Calculated properties

PBEsol on HSE06 geometries predicts that a complex of a F interstitial and a vanadium substitutional on Si in 4H-carborundum in #186 (4H polytype, charge +1, spin 1/2, on the quasi-cubic site of Si, about C1 symmetry, nucleus: C with 4 Si at 1.96 to 1.98 Å and 1 V at 2.14 Å, 2.14 Å from the atom with the most spin) has an isotropic HFCC for ¹³C of -6.23 MHz, a dipolar ¹³C hyperfine coupling constant T (A∥ = a$_{iso}$ + 2T) of 4.24 MHz and a Voronoi atomic spin population ρ of 0.045 electrons.
r²SCAN+rVV10 gives the band of the antisymmetric Hf-O stretch of O bonded to Hf and three La (mixed with the antisymmetric La-O stretch of O bonded to Hf and three La; one mode per cell) at the reacting site after the step O-H* + O-HfCl3* → (O)2HfCl2* + HCl (earlier: HfCl4 binds at O-H and loses Cl as HCl) on hydroxylated hexagonal La2O3(0001), with 10.0 OH per nm² (1.2 nm² cell) (remark: one of several forms of this termination; the product may have lower forms) a d$_{avg}$ of the bonds involved in the stretching mode of 2.022 Å and a longitudinal Cartesian force constant between the bonded atoms of 9.9 eV/Å².
TASK on r²SCAN+rVV10 geometries gives a shorted metal-ferroelectric-metal structure of Pca2_1 ZrO$_{2}$(001) with Rh(111) as top and bottom electrodes (single-domain slab with 8 cation planes, fcc rhodium strained to fit it, atomically abrupt interfaces, polarization measured from the cubic fluorite structure) (remark: the same calculation in r2SCAN+rVV10 missed its lab check; includes any change in the interface's bonding) a switching-induced shift of the electron injection barrier (P away from minus toward the electrode) of -0.74 eV.
HSE06 gives a Rh substitutional on Ti in rutile titanium(IV) oxide in #136 (charge 0, spin 1/2, about C2h symmetry, nucleus: O with 3 Ti at 1.94 to 1.98 Å, 4.08 Å from the atom with the most spin, mean of 4 alike, the lower in isotropic coupling's size of 2 such) a smallest-magnitude principal value of the ¹⁷O hyperfine tensor of 0.10 MHz, a ¹⁷O principal hyperfine coupling constant (middle by magnitude) of 0.12 MHz, an oxygen-17 hyperfine interaction tensor eigenvalue farthest from zero of -1.73 MHz and a core-polarization contribution to the ¹⁷O isotropic hyperfine coupling constant of 0.41 MHz.